DFT results

Ac₂HgS₄ (No. 12) was studied in r2SCAN+rVV10, where its mean Bader charge (Hg) equals 0.51 e, its mean Bader charge (Ac) equals 2.11 e and its mean Bader charge (S) equals -1.18 e.

Y₃IrI₃ (No. 11) was studied in r2SCAN+rVV10, where its mean Bader charge (Y) equals 1.67 e, its mean Bader charge (Ir) equals -2.67 e and its mean Bader charge (I) equals -0.78 e.

Gd7LuO12 (I212121) was studied in r2SCAN meta-GGA, where its mean Bader charge (Gd) equals 2.12 e, its mean Bader charge (Lu) equals 2.18 e and its mean Bader charge (O) equals -1.42 e.

Within r2SCAN+rVV10, Rb₄Y₃PuSe₈ (No. 166) is found to have a mean Bader charge (Rb) of 0.79 e, a mean Bader charge (Y) of 1.98 e, a mean Bader charge (Pu) of 1.75 e and a mean Bader charge (Se) of -1.35 e.

Ca₂TiNi₃As₄ (No. 115) was studied in r2SCAN meta-GGA, where its mean Bader charge (Ca) equals 1.41 e, its mean Bader charge (Ti) equals 1.35 e, its mean Bader charge (Ni) equals -0.22 e and its mean Bader charge (As) equals -0.88 e.

C11H13FO4 (C2) was studied in r2SCAN+rVV10, where its mean Bader charge (C) equals 0.26 e, its mean Bader charge (H) equals 0.19 e, its mean Bader charge (O) equals -1.17 e and its mean Bader charge (F) equals -0.70 e.

IrS₂ (No. 62) was studied in r2SCAN meta-GGA, where its mean Bader charge (Ir) equals 0.60 e and its mean Bader charge (S) equals -0.30 e.

Within r2SCAN meta-GGA, Cs₇Nb(SO₄)₆ (No. 148) is found to have a mean Bader charge (Cs) of 0.92 e, a mean Bader charge (Nb) of 2.97 e, a mean Bader charge (S) of 4.06 e and a mean Bader charge (O) of -1.41 e.

Within r2SCAN meta-GGA, CuBr (P63/mmc) is found to have a mean Bader charge (Cu) of 0.50 e and a mean Bader charge (Br) of -0.50 e.

Within r2SCAN meta-GGA, Ti₂CoPt₉ (No. 123) is found to have a mean Bader charge (Ti) of 1.70 e, a mean Bader charge (Co) of 0.77 e and a mean Bader charge (Pt) of -0.46 e.

Within r2SCAN meta-GGA, Pd₄Au₃Ge (No. 139) is found to have a mean Bader charge (Pd) of -0.02 e, a mean Bader charge (Au) of -0.15 e and a mean Bader charge (Ge) of 0.52 e.

Within r2SCAN meta-GGA, Y3Ni8Ir (R-3m) is found to have a mean Bader charge (Y) of 1.63 e, a mean Bader charge (Ni) of -0.43 e and a mean Bader charge (Ir) of -1.48 e.

Within r2SCAN meta-GGA, Ni7Cu (Fm-3m) is found to have a mean Bader charge (Ni) of -0.01 e and a mean Bader charge (Cu) of 0.06 e.

Within r2SCAN meta-GGA, CeRhAl (Pnma) is found to have a mean Bader charge (Ce) of 1.28 e, a mean Bader charge (Rh) of -2.40 e and a mean Bader charge (Al) of 1.12 e.

Within r2SCAN+rVV10, Rb₂Li₂PaS₄ (No. 12) is found to have a mean Bader charge (Rb) of 0.81 e, a mean Bader charge (Li) of 0.87 e, a mean Bader charge (Pa) of 2.22 e and a mean Bader charge (S) of -1.39 e.

PtAu2Zn8 (C2/m) was studied in r2SCAN meta-GGA, where its mean Bader charge (Pt) equals -1.15 e, its mean Bader charge (Au) equals -0.91 e and its mean Bader charge (Zn) equals 0.37 e.